Calculated properties

r²SCAN gives InP (F-43m) with Hg on 3.12% of the In sites (6.1×10²⁰ cm⁻³) (periodic array of neutral dopants, at the undoped r2SCAN+rVV10 lattice, site symmetry -43m) (remark: not checked against measurements) a mean nearest-neighbor distance of Hg of 2.549 Å, a displacement of Hg from the lattice site of 0.00 Å and a mean nearest-neighbor distance of the replaced atom in the undoped host of 2.549 Å.